Relaxed structures from a DFT study of the aqueous cleavage of the Si-O bond of SiF3-OSi(NH2)3 (a cluster model of silicon oxynitride) by H3PO4; 3 further explicit waters

They can include metastable forms and fragments. Learned potentials proposed many of the starting structures.

The reactants' complex (3 F, 15 H, 3 N, 8 O, 1 P and 2 Si atoms, singlet), relaxed in B3LYP-D4 in a continuum of water:
32
pbc="F F F"
N -1.857 -1.292 -1.288
Si -0.913 -1.744 0.018
N -1.102 -3.363 0.411
N -1.361 -0.581 1.339
O 0.701 -1.433 -0.038
Si 2.247 -1.525 -0.323
F 2.662 -1 -1.758
F 2.716 -3.047 -0.29
F 3.14 -0.797 0.76
O 1.037 3.754 0.304
P 0.851 2.186 0.639
O 1.523 1.84 1.933
O 1.628 1.416 -0.516
O -0.637 1.957 0.538
O 0.461 1.321 -2.869
O -1.983 1.729 -1.76
O 0.776 -0.462 3.178
H -2.049 -0.315 -1.516
H -1.962 -1.904 -2.095
H -2.007 -3.827 0.388
H -0.412 -3.881 0.95
H -2.324 -0.692 1.674
H -0.712 -0.668 2.157
H 1.959 4.059 0.357
H -0.486 1.461 -2.612
H -1.537 1.912 -0.89
H 0.502 0.409 -3.197
H -1.232 0.418 1.027
H 1.181 1.407 -1.421
H -2.491 2.524 -1.976
H 0.6 -0.253 4.107
H 1.082 0.39 2.771

The products' complex (3 F, 15 H, 3 N, 8 O, 1 P and 2 Si atoms, singlet), relaxed in B3LYP-D4 in a continuum of water:
32
pbc="F F F"
N 1.779 1.006 -0.652
Si 0.299 1.248 -1.674
N -0.623 2.409 -0.623
N 0.62 1.992 -3.128
O -0.482 -0.123 -1.83
Si -0.343 0.121 2.423
F 0.849 1.271 1.988
F -1.508 -1.022 2.936
F -0.028 0.453 3.989
O -0.484 -3.362 1.94
P 0.165 -2.384 0.85
O -0.887 -2.006 -0.175
O 0.563 -1.067 1.652
O 1.407 -3.04 0.343
O -1.461 0.966 1.533
O 2.968 -1.412 -1.148
O -3.252 -0.679 0.344
H 1.585 1.01 0.37
H 2.484 1.739 -0.813
H -0.074 3.229 -0.324
H -1.452 2.781 -1.107
H 0.971 2.944 -3.209
H 0.706 1.466 -3.996
H 2.413 -2.059 -0.636
H -0.613 -0.875 -1.144
H -0.975 1.929 0.26
H 2.254 0.076 -0.872
H -2.255 0.444 1.248
H 2.881 -1.679 -2.075
H -2.496 -1.284 0.155
H -1.149 -2.894 2.483
H -3.862 -1.196 0.891

An intermediate (3 F, 15 H, 3 N, 8 O, 1 P and 2 Si atoms, singlet), relaxed in B3LYP-D4 in a continuum of water:
32
pbc="F F F"
N 2.023 -1.206 -0.845
Si 1.151 -1.983 0.58
N -0.145 -2.772 -0.232
N 2.165 -2.971 1.476
O 0.604 -0.748 1.449
Si 0.576 0.889 1.687
F 1.152 1.517 3.075
F -0.964 0.789 2.399
F 2.151 1.043 1.01
O -0.729 3.175 -1.543
P 0.241 2.169 -1.021
O 1.699 2.832 -1.061
O -0.055 1.908 0.517
O 0.288 0.823 -1.725
O -2.965 0.365 0.493
O -3.309 2.745 -0.757
O -1.651 -0.794 -1.325
H 2.265 -1.878 -1.585
H 1.439 -0.448 -1.282
H -1.145 -1.583 -0.917
H -0.784 -3.298 0.37
H 2.375 -3.928 1.201
H 2.833 -2.604 2.151
H -2.333 0.518 1.224
H 2.335 2.332 -0.513
H 0.11 -3.378 -1.018
H 2.902 -0.76 -0.555
H -3.134 1.263 0.1
H -2.387 2.961 -1.048
H -2.214 -0.349 -0.559
H -3.575 3.482 -0.186
H -0.918 -0.111 -1.56

An intermediate (3 F, 15 H, 3 N, 8 O, 1 P and 2 Si atoms, singlet), relaxed in B3LYP-D4 in a continuum of water:
32
pbc="F F F"
N 1.555 -1.65 -1.549
Si 1.745 -0.965 0.112
N 3.126 -1.588 0.804
N 0.207 -1.529 0.87
O 1.694 0.61 0.028
Si 1.095 2.167 0.146
F 0.992 2.014 1.854
F 2.172 3.378 0.384
F 1.248 2.394 -1.517
O -0.608 -0.565 -2.667
P -1.849 -0.143 -1.926
O -3.161 -0.608 -2.721
O -1.994 -0.671 -0.519
O -1.994 1.442 -1.938
O -0.546 2.419 0.024
O -0.329 -0.024 3.179
O -2.327 1.003 1.594
H 2.355 -1.414 -2.152
H 1.474 -2.677 -1.567
H 3.361 -2.579 0.779
H 3.646 -1.081 1.518
H 0.059 -1.074 1.813
H 0.174 -2.546 1.017
H 0.675 -1.253 -2.029
H -3.121 -0.468 -3.683
H -0.653 -1.263 0.305
H -1.412 1.889 -1.248
H -1.106 2.136 0.782
H 0.283 0.703 2.954
H -1.176 0.294 2.788
H -2.336 0.386 0.818
H -3.248 1.261 1.747

An intermediate (3 F, 15 H, 3 N, 8 O, 1 P and 2 Si atoms, singlet), relaxed in B3LYP-D4 in a continuum of water:
32
pbc="F F F"
N -1.617 1.765 0.175
Si -1.944 0.111 -0.124
N -1.067 -0.706 1.266
N -3.58 -0.286 -0.13
O -1.302 -0.464 -1.489
Si 0.071 -0.911 -2.286
F 0.947 0.152 -3.168
F 0.55 -2.481 -2.158
F -0.796 -1.31 -3.668
O 2.894 1.163 -0.806
P 2.554 -0.356 -0.55
O 2.682 -0.603 1.01
O 1.045 -0.526 -0.862
O 3.49 -1.248 -1.273
O 0.896 2.797 -0.643
O 1.021 1.034 2.279
O 0.047 -3.245 0.587
H -2.211 2.437 -0.314
H -1.54 2.052 1.153
H -0.659 -1.637 1.008
H -0.286 -0.128 1.636
H -3.931 -1.144 -0.548
H -4.231 0.108 0.546
H 0.037 2.381 -0.366
H 2.106 0.001 1.56
H -1.7 -0.877 2.057
H 2.109 1.804 -0.709
H 1.04 3.528 -0.023
H 1.128 1.227 3.224
H 0.369 -3.162 -0.329
H 1.028 1.895 1.829
H 0.85 -3.37 1.116

An intermediate (3 F, 15 H, 3 N, 8 O, 1 P and 2 Si atoms, singlet), relaxed in B3LYP-D4 in a continuum of water:
32
pbc="F F F"
N 1.905 -1.211 -1.356
Si 1.465 -1.625 0.357
N -0.103 -2.524 0.087
N 2.689 -2.584 0.96
O 1.14 -0.331 1.194
Si -0.207 0.693 1.634
F 0.149 0.624 3.275
F 0.771 2.094 1.504
F -1.256 -0.635 1.803
O -1.4 2.492 -1.826
P -0.346 1.513 -1.381
O 1.043 2.278 -1.094
O -0.759 0.872 -0.018
O -0.009 0.423 -2.384
O -1.652 1.81 2.117
O -2.579 3.458 0.371
O -1.353 -1.904 -2.297
H 2.011 -2.037 -1.963
H 1.177 -0.577 -1.821
H -0.596 -2.314 -0.831
H -0.767 -2.233 0.825
H 3.115 -3.342 0.429
H 2.866 -2.663 1.959
H -2 2.49 1.432
H 1.153 2.458 -0.134
H 0.001 -3.545 0.143
H 2.802 -0.709 -1.4
H -1.549 2.263 2.969
H -2.269 4.365 0.518
H -2.306 -1.773 -2.175
H -2.164 3.17 -0.492
H -0.972 -0.993 -2.402

An intermediate (3 F, 15 H, 3 N, 8 O, 1 P and 2 Si atoms, singlet), relaxed in B3LYP-D4 in a continuum of water:
32
pbc="F F F"
N 1.337 -1.115 -0.985
Si 0.526 -1.749 0.517
N -1.19 -2.016 -0.082
N 1.313 -3.178 0.887
O 0.455 -0.708 1.698
Si -0.489 0.774 1.957
F -0.355 0.586 3.628
F 0.984 1.681 1.926
F -1.942 -0.135 1.916
O -1.582 3.172 -0.19
P -0.998 1.919 -0.945
O 0.337 2.38 -1.667
O -0.603 0.892 0.131
O -1.941 1.406 -1.984
O -1.417 2.264 2.133
O -0.95 -0.99 -2.685
O 2.39 1.445 -0.303
H 2.066 -1.75 -1.337
H 0.664 -0.962 -1.769
H -1.504 -2.988 0.026
H -1.313 -1.757 -1.089
H 1.635 -3.833 0.178
H 1.226 -3.613 1.804
H -1.388 -0.103 -2.59
H 1.179 2.128 -1.185
H -1.825 -1.416 0.475
H 1.805 -0.198 -0.794
H -1.023 2.868 2.778
H -1.167 -1.329 -3.565
H 3.296 1.79 -0.323
H -1.573 2.96 0.83
H 2.046 1.576 0.611

An intermediate (3 F, 15 H, 3 N, 8 O, 1 P and 2 Si atoms, singlet), relaxed in B3LYP-D4 in a continuum of water:
32
pbc="F F F"
N 1.758 2.468 -1.509
Si 1.442 0.945 -0.89
N 1.98 0.727 0.853
N 2.288 -0.249 -1.717
O -0.192 0.66 -0.739
Si -1.508 1.615 0.369
F -1.849 2.556 -0.983
F -0.178 2.595 0.744
F -2.523 2.485 1.367
O 0.492 -1.51 1.732
P -0.876 -0.963 1.978
O -1.993 -1.676 1.132
O -1.016 0.548 1.731
O -1.207 -1.234 3.507
O -2.68 0.422 -0.091
O -0.876 -1.43 -1.981
O 0.884 -2.918 -0.582
H 2.677 2.717 -1.869
H 1.206 3.28 -1.245
H 1.61 -0.167 1.252
H 3.001 0.727 0.959
H 2.396 -0.19 -2.728
H 2.263 -1.219 -1.404
H -0.546 -0.176 -1.258
H -2.425 -0.978 0.52
H 1.606 1.48 1.445
H -3.052 0.529 -0.977
H 0.759 -2.482 0.297
H -0.296 -2.097 -1.523
H -2.081 -0.921 3.8
H -1.786 -1.682 -1.762
H 0.72 -3.86 -0.428
